Computed values

At the HISS level, Lu3C (Immm) (remark: without LO-TO splitting) shows a maximum zone-center phonon frequency (no LO-TO splitting) of 405 1/cm.

According to r²SCAN, InAgCa2Te4 (I-42m) (remark: without LO-TO splitting) has a maximum zone-center phonon frequency (no LO-TO splitting) of 201 1/cm.